Formula, Symmetry, Method, Result
WMo14Al, "P4/mmm, No. 123", DFT-r2SCAN, PDOS(E_F) of tungsten 5d orbitals per eV per atom of W 0.26; PDOS(E_F) of molybdenum 4d orbitals per eV per atom of Mo 0.45; PDOS(E_F) of aluminum 3p orbitals per eV per atom of Al 0.17
SrPt2Ga2, "I4/mmm, No. 139", DFT-r2SCAN, PDOS(E_F) of strontium 4d orbitals per eV per atom of Sr 0.32; PDOS(E_F) of platinum 5d orbitals per eV per atom of Pt 0.30; PDOS(E_F) of gallium 4s orbitals per eV per atom of Ga 0.037; PDOS(E_F) of gallium 4p orbitals per eV per atom of Ga 0.35
BaPd2Si, "Pnma, No. 62", DFT-r2SCAN, PDOS(E_F) of barium 5d orbitals per eV per atom of Ba 0.28; PDOS(E_F) of palladium 4d orbitals per eV per atom of Pd 0.13; PDOS(E_F) of silicon 3p orbitals per eV per atom of Si 0.42
Ta2CrFe, "Cmcm, No. 63", DFT-r2SCAN, PDOS(E_F) of tantalum 5d orbitals per eV per atom of Ta 0.72; PDOS(E_F) of chromium 3d orbitals per eV per atom of Cr 0.76; PDOS(E_F) of iron 3d orbitals per eV per atom of Fe 0.92
Zr3Co5B2, P4/mbm, DFT-r2SCAN, PDOS(E_F) of zirconium 4d orbitals per eV per atom of Zr 0.50; PDOS(E_F) of cobalt 3d orbitals per eV per atom of Co 0.39; PDOS(E_F) of boron 2p orbitals per eV per atom of B 0.22
Ti2Ir, Cmcm, DFT-r2SCAN, PDOS(E_F) of titanium 3d orbitals per eV per atom of Ti 0.70; PDOS(E_F) of iridium 5d orbitals per eV per atom of Ir 0.16
ZrRhGe2, "Pbam, No. 55", DFT-r2SCAN, PDOS(E_F) of zirconium 4d orbitals per eV per atom of Zr 0.95; PDOS(E_F) of rhodium 4d orbitals per eV per atom of Rh 0.73; PDOS(E_F) of germanium 4s orbitals per eV per atom of Ge 0.049; PDOS(E_F) of germanium 4p orbitals per eV per atom of Ge 0.26
Rb3Na2US6, "C2/m, No. 12", r2SCAN+rVV10, PDOS(E_F) of uranium 6d orbitals per eV per atom of U 0.012; PDOS(E_F) of uranium 5f orbitals per eV per atom of U 0.053; PDOS(E_F) of sulfur 3p orbitals per eV per atom of S 1.53
Ti4InBiN2, "P-6m2, No. 187", DFT-r2SCAN, PDOS(E_F) of titanium 3d orbitals per eV per atom of Ti 0.97; PDOS(E_F) of indium 5s orbitals per eV per atom of In 0.060; PDOS(E_F) of indium 5p orbitals per eV per atom of In 0.25; PDOS(E_F) of bismuth 6s orbitals per eV per atom of Bi 0.018; PDOS(E_F) of bismuth 6p orbitals per eV per atom of Bi 0.39; PDOS(E_F) of nitrogen 2p orbitals per eV per atom of N 0.064
Ti3MoZn, "Cmcm, No. 63", DFT-r2SCAN, PDOS(E_F) of titanium 3d orbitals per eV per atom of Ti 0.78; PDOS(E_F) of molybdenum 4d orbitals per eV per atom of Mo 0.51; PDOS(E_F) of zinc 3d orbitals per eV per atom of Zn 0.018
W2Mn3Co, "R-3m, No. 166", DFT-r2SCAN, PDOS(E_F) of tungsten 5d orbitals per eV per atom of W 0.78; PDOS(E_F) of manganese 3d orbitals per eV per atom of Mn 0.68; PDOS(E_F) of cobalt 3d orbitals per eV per atom of Co 0.74
MgNi2In, "P4/mmm, No. 123", DFT-r2SCAN, PDOS(E_F) of nickel 3d orbitals per eV per atom of Ni 0.73; PDOS(E_F) of indium 5s orbitals per eV per atom of In 0.070; PDOS(E_F) of indium 5p orbitals per eV per atom of In 0.39